{"compound": "H interstitial in an amorphous Sn-Zn mixed oxide (Sn:Zn = 1:2 by moles of metal)", "system": "charge +1, as a hydroxyl whose O is bonded to Zn at 2.00 Å, Sn at 2.07 Å, Zn at 2.25 Å, with the next O 2.23 Å from H", "method": "r2SCAN", "remark": "a learned potential made the glass; this method's wavenumbers just missed their lab check", "harmonic O–H stretch wavenumber [1/cm]": 3676, "oxygen–hydrogen bond length [Å]": 0.970, "Bader charge of H [e]": 0.60}